Q: What does HSE06 give for triiron boride (Fe3B) (space group I-42m) (-3.6% isotropic strain within the (100) plane)?
A: The magnetic moment is 2.03 μB/atom.